Compound, Method, Remark, Thermodynamic threshold (T = 0 K) [eV]
dissociative ionization of gaseous YBr₂ into YBr + Br⁺ + 2 e⁻ by electron impact, ωB97M-V//ωB97X-D3(BJ), not checked against measurements, 15.88